Within r²SCAN+rVV10, P6/mmm TaB2(10-11) on I41/amd Mo2N(100) is found to have a work of separation W_sep of 3.11 J/m2, a minimum distance across the interface d_min of 2.19 Å and an interfacial contact potential of 0.47 eV.

Within r²SCAN+rVV10, a ferroelectric orthorhombic ZrO2(110)/Fe(110) junction (remark: this method missed its lab check) is found to have an out-of-plane static dielectric constant of the film of 24.5.

monolayer BiOCl on Re(0001) was studied in r²SCAN+rVV10, where its unrelaxed work of adhesion equals 0.513 J/m2, its interfacial separation d_int equals 2.671 Å, its WF of the contact equals 5.131 eV and its vacuum level shift on adding the 2D layer equals -0.783 eV.

Within r²SCAN, crystalline Ir3Zr in contact with a-ZrO2, interfacial oxygen 7 nm⁻² (remark: a learned potential made the glass; this method failed its lab check) is found to have an effective work function (EWF) of 4.742 eV.

Ge/Si0.3125Ge0.6875 on Si0.5Ge0.5(110) was studied in HSE06 + spin-orbit coupling, where its conduction-band edge of Si0.3125Ge0.6875 above that of Ge equals -0.020 eV, its valence-band edge of Ge above that of Si0.3125Ge0.6875 equals 0.332 eV, its theoretical band gap Eg of Ge equals 0.548 eV and its theoretical band gap Eg of Si0.3125Ge0.6875 equals 0.860 eV.

I-42d ZnGeAs2(101) on I-42d CuGaSe2(101), fit 2 was studied in HSE06 (remark: this method missed its lab check), where its valence-band edge of ZnGeAs2 above that of CuGaSe2 equals 0.06 eV and its conduction-band edge of ZnGeAs2 above that of CuGaSe2 equals -0.26 eV.

a La4Ti3O12(01-12)/TiO2(101) [P42/mnm] junction was studied in r²SCAN+rVV10 with HSE06 band edges, where its valence-band edge of La4Ti3O12 above that of TiO2 equals -0.53 eV and its conduction-band edge of La4Ti3O12 above that of TiO2 equals 0.60 eV.

Ag(111) on WO3(010) (monoclinic tungsten trioxide structure) was studied in r²SCAN+rVV10 (remark: this method failed a lab check: a work of adhesion's change between two substrates), where its work of separation W_sep equals 0.63 J/m2, its work of adhesion Wad (at most 2γ_metal) equals 0.63 J/m2 and its contact angle θ equals 120 degrees.